First-principles data

[r2SCAN meta-GGA] Be2Si2P3As (C2): calculated VBM–CBM gap = 1.29 eV
[HSE06+D3(BJ)] C5H10CdN4O4S2 (P212121): calculated VBM–CBM gap = 5.26 eV
[PBEsol+D3(BJ)] Li5PSe (P4/mmm): calculated VBM–CBM gap = 1.16 eV
[HISS] C32H22Br2O2 (P-1): calculated VBM–CBM gap = 4.11 eV